Simulation summary

We ran LAK with a full core hole on r2SCAN geometries on an O atom (neighbours Ga at 1.83 Å (which has 4 O), Zn at 1.98 Å (4 O), In at 2.09 Å (5 O)) in low-density amorphous InGaZnO$_4$ (4.75 g/cm³) (defect-free, melt-quenched sample 7, broadened by 1 eV, energy scale aligned to the experimental peak of ZnO) (remark: such values missed their lab check; a learned potential made the glass) and found that its onset energy of the oxygen K-edge NEXAFS spectrum at the 0.25 Mb level is 531.38 eV, its centroid energy of the O K-edge absorption spectrum between 528 and 548 eV is 538.51 eV, its E$_{peak}$ (O K-edge XAS, peak 1 of 4) is 533.1 eV, its O K-edge XAS peak position (peak 2 of 4) is 536.2 eV, its photon energy at the 3rd of 4 O K-edge absorption maxima is 539.0 eV and its oxygen K-edge absorption peak energy (4th of 4 peaks) is 546.3 eV.